{"formula": "AuRhO2", "sg": "P63/mmc", "case": "(10-10) surface, 8.0 Å film", "xc": "HISS+SOC", "remark": "doubtful", "theoretical smallest direct gap [eV]": 1.562}
{"formula": "Al1 Rb1 S2", "sg": "Ama2", "xc": "PBEsol", "lowest optical phonon at the zone centre (negative if imaginary) [cm⁻¹]": 27.93}
{"formula": "cubic Laves phase TaCo2", "case": "Ru incorporated on the Co sublattice (Ru_Co), substituted fraction x = 1/16", "xc": "r²SCAN", "lattice constant a [Å]": 6.786, "mean distance from the doped site to its 6 nearest neighbours [Å]": 2.457, "change in volume per atom [%]": 1.430}
{"formula": "Ca2SnSe4", "sg": "Cmmm", "case": "neutral Se-on-Sn antisite, 28-atom cell", "xc": "HSE06", "theoretical widest gap near the Fermi level [eV]": 1.612, "theoretical gap between filled and empty levels [eV]": 1.612}
{"formula": "As4 Ir4 Se1 Te3", "sg": "R3", "xc": "HLE16", "onset of strong absorption (10 per μm) [eV]": 1.387, "reflectance at 589 nm [%]": 52.87, "refractive index at 589 nm": 5.184, "extinction coefficient at 589 nm": 2.398, "refractive index at 193 nm": 1.631, "extinction coefficient at 193 nm": 2.333}
{"formula": "Al5 Fe4 Ir1", "case": "slab cut parallel to the (110) plane, around 8 angstroms thick, outermost aluminum swapped out for indium", "xc": "LDA", "work function [eV]": 4.17}
{"formula": "Al3 As8 In5", "sg": "Cm", "case": "neutral As monovacancy (V_As) (site 5 of 8), 32-atom simulation cell", "xc": "PBEsol", "mean outward shift of the defect site's first shell of neighbours [Å]": -0.172, "largest shift of a host atom [Å]": 0.764}
{"formula": "Ga1 In3 Se4", "sg": "P1", "case": "neutral In-on-Ga antisite (In_Ga) (site 1 of 2), 32 atoms per supercell, pure elements as reference", "xc": "r²SCAN+D3(BJ)", "defect formation energy [eV]": -0.07}
{"formula": "Nb1 S1 Se1 Sn1 Te2", "sg": "Pm", "xc": "r²SCAN-L", "remark": "doubtful: it includes the strain energy of another functional's geometry", "energy of mixing from NbSnS3Se and NbSnTe3Se in the Pm structure [meV/atom]": 6.224}
{"formula": "(11-20) Au1 Ni2 Sn4 surface", "sg": "R-3m", "case": "6.3 Å thick film", "xc": "PBEsol", "surface energy [J/m²]": 0.97}
{"formula": "As3 La8 N1 P3", "sg": "R-3m", "case": "neutral La monovacancy (V_La) (6-fold site), 30-atom simulation cell", "xc": "r²SCAN", "mean outward shift of the defect site's first shell of neighbours [Å]": 0.034, "largest shift of a host atom [Å]": 0.334}
{"formula": "Cd1 Hg3 S2 Te2", "sg": "Amm2", "case": "neutral S monovacancy (V_S), 32 atoms per supercell, pure elements as reference", "xc": "PBEsol", "defect formation energy [eV]": 1.37}
{"formula": "(10-10) Ba1 O3 Pd1 surface", "sg": "P63mc", "case": "9.8 Å thick film", "xc": "r²SCAN+D3(BJ)", "ionization potential [eV]": 3.97}
{"formula": "B2 Ru1", "sg": "Pmmn", "case": "vanadium incorporated on the Ru sublattice, substituted fraction x = 1/8", "xc": "PBEsol", "substitution energy [eV]": -0.98}
{"formula": "YAu2", "sg": "I4/mmm", "case": "Cd substituting for Au, 1 in 18", "xc": "r²SCAN", "density of states within about 0.4 eV of the Fermi level [states/eV per atom]": 0.352}
{"formula": "infinite-layer SrCuO2", "sg": "P4/mmm", "case": "Mg substituting for Sr, 1 in 8", "xc": "MGGAC", "density of states within about 0.4 eV of the Fermi level [states/eV per atom]": 0.196}
{"formula": "Ti3Co2Au3", "sg": "P-62m", "case": "(10-10) surface, 17.6 Å film", "xc": "HSE06", "theoretical band gap [eV]": 0.00}
{"formula": "Bi2 Cs2 Mg1 Sr1", "sg": "P-4m2", "case": "Ag incorporated on the Mg sublattice (Ag_Mg), substituted fraction x = 1/4", "xc": "HSE06", "theoretical widest gap near the Fermi level [eV]": 0.656, "theoretical gap between filled and empty levels [eV]": 0.000, "net spin moment of the cell [μB]": 1, "largest spin moment on one atom [μB]": 0.129}
{"formula": "(0001) Nb3 W1 surface", "sg": "R-3m", "case": "5.6 Å thick film", "xc": "HISS", "remark": "doubtful: it includes the strain energy of another functional's geometry", "surface energy [J/m²]": 3.06}
{"formula": "(100) Si surface", "sg": "C2/m", "case": "H-terminated 12.0 Å slab", "xc": "r²SCAN", "electron affinity [eV]": 3.60}
{"formula": "Gd3 O3 Sb1", "sg": "C2/m", "case": "Ba incorporated on the Gd sublattice (Ba_Gd) (site 2 of 3), 8.33% Ba-doped", "xc": "PBEsol", "remark": "not the ground state", "lattice constant a [Å]": 13.29, "lattice constant b [Å]": 3.817, "lattice constant c [Å]": 11.98, "mean distance from the doped site to its 4 nearest neighbours [Å]": 2.597, "change in volume per atom [%]": 2.930}
{"formula": "trirutile ZnTa2O6", "case": "Mo incorporated on the Zn sublattice (Mo_Zn), substituted fraction x = 1/4", "measured": "undoped ZnTa2O6 (Pbcn): band gap = 4.36 eV", "xc": "HSE06", "theoretical widest gap near the Fermi level [eV]": 2.096, "theoretical gap between filled and empty levels [eV]": 0.907, "net spin moment of the cell [μB]": 2}
{"formula": "(110) Cu1 In2 Pd3 surface", "sg": "P4/mmm", "case": "9.2 Å thick film", "xc": "r²SCAN", "density of states within about 0.2 eV of the Fermi level [states/eV per atom]": 0.424}
{"formula": "Al5 In3 P8", "sg": "R3m", "case": "S incorporated on the P sublattice (S_P) (site 1 of 8), substituted fraction x = 1/24", "xc": "PET-MAD-S 1.6 (machine-learned potential)", "substitution energy [eV]": -0.53}